ordered Hf₀.₂₅Ti₀.₇₅Si (Pmc2₁) by r2SCAN+rVV10 => mean atomic volume 15.3 A^3/atom
La₃Ni₃Ge₂, thin film exposing the (001) face, film thickness ~8 Å, plane indexed on the ordered lattice, Sc replacing the outermost La atoms by BLYP => vacuum work function 3.91 eV
Ga7Te10 (R32), Ti substituting for Te (site 4 of 5), 1 in 20 by HSE => unit cell dimension a 14.23 Å, unit-cell parameter c 17.82 Å, average nearest-neighbor distance at the 3-coordinate dopant site 2.733 Å, volumetric strain based on volume per atom -5.914 %
HfTi₂V₂N₅ (I4/mmm) by HSE => N(E) within ~0.4 eV of EF 0.405 states/eV per atom